First-principles data

PW91 gives a two-dimensional structure of HfPtSe4 a CBM depth below vacuum of 4.64 eV.